## α-cristobalite SiO2(101) surface with 4.9 single silanol groups per nm², band of the Hf-N stretch of N bonded to two C and Hf (mixed with the torsion of CH3 bonded to C; one mode per cell) at the reacting site after the step O-H* + Hf(NEt2)4 → O-Hf(NEt2)3* + HNEt2, cell area 1.6 nm²
r2SCAN+rVV10 results
remark: the product may have lower forms
average length of the bonds undergoing the stretching vibration: 2.122 angstrom
bond-parallel Cartesian force constant k_∥ between the two bonded atoms: 11.3 eV/Å²